DFT results

Q: What does SevenNet-l3i5 (machine-learned potential) give for tetrataenite (NiFe) (at 5 GPa)?
A: The lowest optical phonon at the zone centre (negative if imaginary) is 198.8 cm⁻¹.

Q: What does PBE+D3(BJ) give for InSbSe2Te (R3m) (on the lattice of BiSbSe2Te)?
A: The lowest optical phonon at the zone centre (negative if imaginary) is 37.39 cm⁻¹.

Q: What does PET-OMat-S (machine-learned potential) give for monoclinic Hf2ZrWN4 (P2/m)?
A: The lowest optical phonon at the zone centre (negative if imaginary) is -111.8 cm⁻¹.

Q: What does PET-OMAD-S (machine-learned potential) give for monoclinic Sc2Ga2Al3N7 (Cm)?
A: The lowest optical phonon at the zone centre (negative if imaginary) is 145.0 cm⁻¹.

Q: What does vdW-DF give for hcp In?
A: The lowest optical phonon at the zone centre (negative if imaginary) is 32.80 cm⁻¹.

Q: What does rigid-ion Morse (force field) give for tetragonal BaFe2ZrO6 (P4/mmm)?
A: The lowest optical phonon at the zone centre (negative if imaginary) is -184.5 cm⁻¹.

Task: estimate the SevenNet-l3i5 (machine-learned potential) result for tetragonal NaMgSb (P4/nmm) ((001)-plane biaxial strain: -3.6%).
Answer: lowest optical phonon at the zone centre (negative if imaginary) 66.16 cm⁻¹

Q: What does PET-MAD-S 1.6 (machine-learned potential) give for wurtzite GaN (P63mc) ((0001)-plane biaxial strain: +1%)?
A: The lowest optical phonon at the zone centre (negative if imaginary) is 142.8 cm⁻¹.